With r2SCAN+rVV10 with HSE06 band edges, we obtain for a V_P center in P₂Se₆Sn₂ [P2₁/c] (optimal growth conditions for forming the defect) (remark: further charges may be stable) a defect formation energy E^f for a mid-gap Fermi level of 1.54 eV.